Calculated properties

Compound & Space group & Functional & Remark & ΔE_f [eV per atom] \\
\hline
ordered AgSi₀.₅Sn₀.₅ & P4/mmm, no. 123 & r²SCAN+SOC & - & 0.36 \\
LuNiSiN & P4/nmm, no. 129 & BEEF-vdW & doubtful: it includes the strain energy of another functional's geometry & -1.01 \\
Zn₃Al & Cmmm, no. 65 & PET-MAD-S 1.6 (machine-learned potential) & - & 0.02 \\
Li2MgGeSe3S & P1 & DFT-r2SCAN & - & -1.10 \\
YHfZr₂N & P4/mmm, no. 123 & optB88-vdW & doubtful: it includes the strain energy of another functional's geometry & -0.68 \\
MgCuP & P4/nmm, no. 129 & DFT-r2SCAN & - & -0.49 \\
W₂P & I4/mcm, no. 140 & DFT-HSE06 & - & -0.03 \\
LaInS₂ & R3m, no. 160 & RPA@r²SCAN & - & -1.61 \\
Hf₂SiS₆ & P-31m, no. 162 & r²SCAN+rVV10 & - & -1.40 \\
zinc hexafluorotitanate & Fm-3m, no. 225 & DFT (LDA) & doubtful: it includes the strain energy of another functional's geometry & -3.18 \\
Pb5Hg2S6Se & Imm2 & PET-OMat-S (machine-learned potential) & - & -0.31 \\
KIBr2 & R-3m & PET-OMAD-S+D3(BJ) (machine-learned potential) & - & -1.23 \\
Rb2NaInF6 & Fm-3m & PBEsol+D3 & - & -3.05 \\
Pd7Li & Fm-3m & DFT-HSE06 & - & -0.20 \\
Mg3ZnO4 & Pmm2 & DFT-PBEsol & - & -2.40 \\
Cd₂Zn₂Se₃Te & Pm, no. 6 & DFT-r2SCAN & - & -0.72 \\
Sr2Pt2InSi & P4mm & DFT-PBEsol & - & -0.68 \\
Si₃C & R-3m, no. 166 & DFT-PBEsol & - & 0.28 \\
Ba₂Sr₂Ti₂Te₇Se & P1, no. 1 & PET-OMat-S (machine-learned potential) & - & -1.31 \\
ZrTa2VSi2 & Cm & mBEEF & doubtful: it includes the strain energy of another functional's geometry & -0.45 \\
NaRhSe2 & R-3m & DFT-r2SCAN & - & -0.83 \\
LaSnSbS6 & P312 & DFT-PBEsol & - & -0.70 \\
Ru₃Rh₂Pt & P3m1, no. 156 & DFT (LDA) & - & 0.04 \\
BaPdGeSi₂ & I4mm, no. 107 & DFT-PBEsol & - & -0.60 \\